First-principles data

Crystal, Space group, Method, Result
AgSb3, "P4/mmm, tetragonal", DFT-PBEsol, "density of states within about 0.2 eV of the Fermi energy 0.470 states/eV per atom; mean magnitude of the group velocity on the Fermi surface 9.443 10⁵ m/s; polarization-averaged intraband plasma energy 8.061 eV; intraband plasma energy for polarisation parallel to the basal plane 8.928 eV; free-carrier plasma energy in the c direction 5.959 eV; bulk resistivity × MFP, directional mean 8.967 10⁻¹⁶ Ω m²"
ScCoRhSi2, "I-4m2, tetragonal", DFT-PBEsol, density of states within about 0.2 eV of the Fermi energy 0.470 states/eV per atom; isotropic shear modulus μ (Hill approximation) 88.48 GPa; Hill-averaged Young's modulus 226.9 GPa; elastic tensor component C11 265.6 GPa; elastic tensor component C12 136.3 GPa; elastic tensor component C13 112.8 GPa
WMo2Ta, "P4/mmm, tetragonal", DFT-PBEsol, density of states within about 0.2 eV of the Fermi energy 0.453 states/eV per atom; mean magnitude of the group velocity on the Fermi surface 7.367 10⁵ m/s; isotropic shear modulus μ (Hill approximation) 124.4 GPa; Hill-averaged Young's modulus 324.3 GPa; elastic tensor component C11 482.0 GPa; elastic tensor component C12 173.5 GPa
LiTiCu4, "F-43m, cubic", DFT-HSE06, density of states within about 0.2 eV of the Fermi energy 0.542 states/eV per atom; isotropic shear modulus μ (Hill approximation) 51.02 GPa; Hill-averaged Young's modulus 131.7 GPa; elastic tensor component C11 153.2 GPa; elastic tensor component C12 80.70 GPa; elastic tensor component C44 64.13 GPa